Simulation summary

4H-silicon carbide, gallium-on-silicon substitution paired with a boron-on-silicon substitution, 4H polytype, charge -1, spin 1/2, on the hexagonal site of Si and the hexagonal site of Si, about C1 symmetry, nucleus: Si with 4 C at 1.88 to 1.90 Å, 1.89 Å from the atom with the most spin; PBEsol on HSE06 geometries (remark: the isotropic part lacks core polarization); isotropic ²⁹Si hyperfine coupling a: 12.2 MHz; axial ²⁹Si hyperfine coupling b (A∥ = a + 2b): 0.06 MHz
aluminum nitride, scandium-on-aluminum substitution paired with a lithium-on-aluminum substitution, charge +1, spin 3/2, about Cs symmetry, nucleus: N with 3 Al at 1.91 to 1.94 Å and 1 Li at 2.11 Å, with the most spin; DFT-HSE06; isotropic ¹⁴N hyperfine coupling a: 6.49 MHz; axial ¹⁴N hyperfine coupling b (A∥ = a + 2b): 11.2 MHz; quadrupole coupling eQVzz/h of ¹⁴N: 5.32 MHz; field-gradient asymmetry η: 0.04; net spin on the atom (in its Voronoi cell): 0.723 electrons; net s spin on the atom (in its PAW sphere): 0.016 electrons